First-principles data

[PBE0-D3(BJ)//ωB97X-D3(BJ)] gas-phase ligand exchange Cu(dmap)2 + Zn(C2H5)2 → Cu(C2H5)(dmap) + Zn(C2H5)(dmap), dmap: 1-dimethylamino-2-propoxide (remark: not checked against measurements; the saddle lies below the separated products): enthalpic barrier at 298 K from infinitely separated reactants along the doublet reaction path = -19.0 kJ mol⁻¹
[PBE0-D3(BJ)//ωB97X-D3(BJ)] gas-phase ligand exchange Rh(hfac)(CO)2 + SiH(CH3)3 → RhH(CO)2 + Si(CH3)3(OC(CF3)(CHC(CF3)(O))), hfac: hexafluoroacetylacetonate (remark: not checked against measurements): enthalpy of the singlet transition state relative to the separated reactants at 298 K = 95.7 kJ mol⁻¹
[PW6B95-D3(BJ)//ωB97X-D3(BJ)] vapor-phase ligand metathesis of MoH(O)2Cl with SiH4 giving MoH2(O)2 and SiH3Cl (remark: not checked against measurements): enthalpy of the singlet transition state relative to the separated reactants at 298 K = 77.9 kJ mol⁻¹
[ωB97M-V//ωB97X-D3(BJ)] formation of SiHCl2SiCl3 from SiCl4 and SiHCl via gas-phase insertion (remark: this method missed its lab check on activation energies): enthalpy of the singlet transition state relative to the separated reactants at 298 K = 18.9 kJ mol⁻¹
[ωB97M-V//ωB97X-D3(BJ)] vapor-phase ligand metathesis of HfH3F with SiH4 giving HfH4 and SiH3F (remark: not checked against measurements; the saddle lies below the separated products): enthalpy of the singlet transition state relative to the separated reactants at 298 K = 103.2 kJ mol⁻¹
[r2SCAN-D4//ωB97X-D3(BJ)] gas-phase reaction W(NH2)Cl4 + NH3 → W(NH2)2Cl3 + HCl (remark: the same calculation in ωB97M-V missed its lab check on activation energies; strong spin-orbit coupling is left out): enthalpic barrier at 298 K from infinitely separated reactants along the doublet reaction path = 20.6 kJ mol⁻¹
[CCSD(T)//ωB97X-D3(BJ)] gas-phase reaction RuF5 + CH3OH → Ru(CH3O)F4 + HF (remark: the same calculation in ωB97M-V missed its lab check on activation energies; the saddle lies below the separated products; its basis overbinds saddles with such heavy atoms, so the barrier is probably too low): enthalpy of activation at 298 K relative to the separated reactants on the quartet path = -99.1 kJ mol⁻¹
[PW6B95-D3(BJ)//ωB97X-D3(BJ)] gas-phase Rh(Me-amd)(CO)2 + PH3 → Rh(PH2)(CO)2 + HMe-amd, HMe-amd: N,N'-dimethylacetamidine, Me-amd: N,N'-dimethylacetamidinate (remark: the same calculation in ωB97M-V missed its lab check on activation energies; the saddle lies below the separated products): enthalpy of the singlet transition state relative to the separated reactants at 298 K = 33.8 kJ mol⁻¹
[ωB97M-V//ωB97X-D3(BJ)] gas-phase reaction between RhH(PF3)4 and atomic H yielding Rh(PF3)4 and H2 by abstraction (remark: this method missed its lab check on activation energies): enthalpic barrier at 298 K from infinitely separated reactants along the doublet reaction path = 2.7 kJ mol⁻¹
[r2SCAN-D4//ωB97X-D3(BJ)] the gas-phase ligand exchange Ti(CH3)I3 + Al(CH3)3 → Ti(CH3)2I2 + Al(CH3)2I (remark: not checked against measurements; the saddle lies below the separated products; a lower saddle may exist): enthalpy of the singlet transition state relative to the separated reactants at 298 K = -5.8 kJ mol⁻¹
[ωB97M-V//ωB97X-D3(BJ)] the gas-phase insertion GeH4 + SiF2 → GeH3SiHF2 (remark: this method missed its lab check on activation energies): enthalpy of the singlet transition state relative to the separated reactants at 298 K = 138.4 kJ mol⁻¹
[ωB97M-V//ωB97X-D3(BJ)] the gas-phase ligand exchange ReF6 + SiH2I2 → ReF5I + SiH2FI (remark: not checked against measurements; strong spin-orbit coupling is left out): enthalpic barrier at 298 K from infinitely separated reactants along the doublet reaction path = 99.4 kJ mol⁻¹
[PW6B95-D3(BJ)//ωB97X-D3(BJ)] vapor-phase ligand metathesis of MoI4 with SiH(CH3)3 giving MoHI3 and SiI(CH3)3 (remark: not checked against measurements): ΔH‡ (298 K, triplet path, vs. separated reactants) = 60.6 kJ mol⁻¹
[ωB97M-V//ωB97X-D3(BJ)] gas-phase protolysis MoHCp(CO)3 + HCOOH → Mo(HCOO)Cp(CO)3 + H2 (remark: this method missed its lab check on activation energies): enthalpy of the singlet transition state relative to the separated reactants at 298 K = 162.9 kJ mol⁻¹
[PBE0-D3(BJ)//ωB97X-D3(BJ)] gas-phase reaction Nb(N(CH3)2)5 + H2O2 → Nb(N(CH3)2)4(OOH) + HN(CH3)2 (remark: the same calculation in ωB97M-V missed its lab check on activation energies; part of the path wasn't followed, so the barrier may be higher): enthalpy of the singlet transition state relative to the separated reactants at 298 K = -30.9 kJ mol⁻¹
[PBE0-D3(BJ)//ωB97X-D3(BJ)] gas-phase reaction CoCp2 + SiF(OSiH3)3 → CoCpF + Si(OSiH3)3(cyclo[CHCHCHCHCH]), second reactant: a molecular model of a fluoride; surface modeled: silica (remark: not checked against measurements; the saddle lies below the separated products; spin-contaminated): enthalpic barrier at 298 K from infinitely separated reactants along the doublet reaction path = 155.9 kJ mol⁻¹
[ωB97M-V//ωB97X-D3(BJ)] gas-phase ligand exchange WH2Cp2 + SiH3N(CH3)2 → WH(N(CH3)2)Cp2 + SiH4 (remark: not checked against measurements; part of the path wasn't followed, so the barrier may be higher): enthalpy of the singlet transition state relative to the separated reactants at 298 K = 237.8 kJ mol⁻¹
[r2SCAN-D4//ωB97X-D3(BJ)] vapor-phase ligand metathesis of NbI5 with SiH2Cl2 giving NbHI4 and SiHCl2I (remark: not checked against measurements): enthalpy of the singlet transition state relative to the separated reactants at 298 K = 64.3 kJ mol⁻¹
[ωB97M-V//ωB97X-D3(BJ)] formation of GeH2ClSiHCl2 from SiHCl3 and GeH2 via gas-phase insertion (remark: this method missed its lab check on activation energies): enthalpy of the singlet transition state relative to the separated reactants at 298 K = 10.2 kJ mol⁻¹
[ωB97M-V//ωB97X-D3(BJ)] the gas-phase abstraction Mo(N(CH3)2)4 + CH3 → Mo(CH3NCH2)(N(CH3)2)3 + CH4 (remark: this method missed its lab check on activation energies): enthalpic barrier at 298 K from infinitely separated reactants along the doublet reaction path = 3.6 kJ mol⁻¹
[CCSD(T)//ωB97X-D3(BJ)] the gas-phase protolysis MoCl3F2 + HF → MoCl2F3 + HCl (remark: the same calculation in ωB97M-V missed its lab check on activation energies; the saddle lies below the separated products; its basis overbinds saddles with such heavy atoms, so the barrier is probably too low): enthalpic barrier at 298 K from infinitely separated reactants along the doublet reaction path = -3.5 kJ mol⁻¹
[ωB97M-V//ωB97X-D3(BJ)] the gas-phase protolysis GeCl3OH + H2O → GeCl2(OH)2 + HCl (remark: this method missed its lab check on activation energies): enthalpy of the singlet transition state relative to the separated reactants at 298 K = 64.8 kJ mol⁻¹
[ωB97M-V//ωB97X-D3(BJ)] gas-phase protolysis Ti(N(CH3)2)4 + (CH3)2NNH2 → Ti(CH3N(CH3)NH)(N(CH3)2)3 + HN(CH3)2 (remark: this method missed its lab check on activation energies): enthalpy of the singlet transition state relative to the separated reactants at 298 K = 29.4 kJ mol⁻¹
[PW6B95-D3(BJ)//ωB97X-D3(BJ)] gas-phase reaction Ir(hfac)(CO) + H2O → IrH(hfac)(OH)(CO), hfac: hexafluoroacetylacetonate (remark: the same calculation in ωB97M-V missed its lab check on activation energies): enthalpy of the singlet transition state relative to the separated reactants at 298 K = -46.0 kJ mol⁻¹
[PW6B95-D3(BJ)//ωB97X-D3(BJ)] gas-phase abstraction Ti(CH3CH(CH3)O)4 + OH → Ti(CH3CH(CH2)O)(CH3CH(CH3)O)3 + H2O (remark: the same calculation in ωB97M-V missed its lab check on activation energies): enthalpic barrier at 298 K from infinitely separated reactants along the doublet reaction path = -28.0 kJ mol⁻¹
[r2SCAN-D4//ωB97X-D3(BJ)] the gas-phase protolysis Mo((CH3)3CN)2(N(CH3)2)2 + CH3CH(CH3)OH → Mo(CH3CH(CH3)O)((CH3)3CN)2(N(CH3)2) + HN(CH3)2 (remark: the same calculation in ωB97M-V missed its lab check on activation energies): enthalpy of the singlet transition state relative to the separated reactants at 298 K = -2.1 kJ mol⁻¹
[ωB97M-V//ωB97X-D3(BJ)] gas-phase abstraction Ru(Me-amd)2(CO)2 + CH3 → Ru(CH3NC(CH3)NCH2)(Me-amd)(CO)2 + CH4, Me-amd: N,N'-dimethylacetamidinate (remark: this method missed its lab check on activation energies): enthalpic barrier at 298 K from infinitely separated reactants along the doublet reaction path = 30.3 kJ mol⁻¹
[CCSD(T)//ωB97X-D3(BJ)] gas-phase reaction of IrCl3 with CH3CH2I giving the oxidative-addition product Ir(C2H5)Cl3I (remark: the same calculation in ωB97M-V missed its lab check on activation energies; part of the path wasn't followed, so the barrier may be higher; strong spin-orbit coupling is left out; backside and radical paths weren't searched; its basis overbinds saddles with such heavy atoms, so the barrier is probably too low): enthalpy of the singlet transition state relative to the separated reactants at 298 K = -40.4 kJ mol⁻¹
[r2SCAN-D4//ωB97X-D3(BJ)] gas-phase reaction RuF5 + CH3CH2OH → Ru(CH3CH2O)F4 + HF (remark: the same calculation in ωB97M-V missed its lab check on activation energies; the saddle lies below the separated products): enthalpy of activation at 298 K relative to the separated reactants on the quartet path = -104.9 kJ mol⁻¹
[ωB97M-V//ωB97X-D3(BJ)] gas-phase protolysis Pt(CH3)CpI2 + HI → PtCpI3 + CH4 (remark: this method missed its lab check on activation energies): enthalpy of the singlet transition state relative to the separated reactants at 298 K = 142.3 kJ mol⁻¹
[PW6B95-D3(BJ)//ωB97X-D3(BJ)] gas-phase reaction GeH4 + (CH3)3CNH2 → GeH3NHC(CH3)3 + H2 (remark: the same calculation in ωB97M-V missed its lab check on activation energies): enthalpy of the singlet transition state relative to the separated reactants at 298 K = 192.9 kJ mol⁻¹
[r2SCAN-D4//ωB97X-D3(BJ)] gas-phase abstraction Sb(N(CH3)2)3 + O → Sb(CH3NCH2)(N(CH3)2)2 + OH (remark: the same calculation in ωB97M-V missed its lab check on activation energies; the saddle lies below the separated products): ΔH‡ (298 K, triplet path, vs. separated reactants) = -189.2 kJ mol⁻¹